DFT results

Au₆MgPd (100) surface in I4/mmm, 6.0 Å film by DFT (PBEsol) -> work function 4.93 eV
YNi4As2 in P42/mnm, neutral Ni-on-As antisite, 28-atom cell by hybrid DFT (HSE06) -> density of states within about 0.4 eV of the Fermi level 0.498 states/eV per atom
Cl₂CuLi₄N in Immm by PET-MAD-S 1.6+D3(BJ) (machine-learned potential) -> lowest optical phonon at the zone centre (negative if imaginary) 111.2 cm⁻¹
bismuth selenide bromide, neutral missing Se atom (V_Se) in a sheet, 36-atom cell by hybrid DFT (HSE06) (remark: doubtful) -> electron affinity 4.38 eV